First-principles data

Formula & Case & Theory & Remark & Result \\
\hline
InGaZnO4 with an amorphous structure & O atom (bonded to 2 In and 2 Zn; 3.04 Å from the defect) at an O vacancy holding one H (charge -1; as H on metal; the missing O was bonded to 2 In and 2 Zn; nearest metals Zn at 1.8 Å, Zn at 2.0 Å, In at 2.1 Å, In at 2.6 Å and Zn at 3.8 Å) & LAK on r²SCAN geometries & such values missed their lab check; a learned potential made the glass; it may ionize in a larger cell; metals trap two of the electrons, and in HSE06 such forms are almost never as stable as charge +1 & quadrupole coupling C_Q of ¹⁷O -3.11 MHz \\
pentakis(dimethylamino)tantalum (PDMAT) adsorbed on the bare Ti(0001) surface & coverage 0.84 per nm², reacted: split into TaC8H25N4 (on Ti), C2H4N (on Ti) and H (on Ti), 1 Ta-N and 2 C-H bonds opened and 1 Ta-H bond formed & r²SCAN+rVV10 & this method missed its lab check; the slab's magnetism is unchecked; the slab's magnetism is probably much exaggerated; other products may be lower & reactive adsorption energy from the gas (negative if exothermic) -5.84 eV \\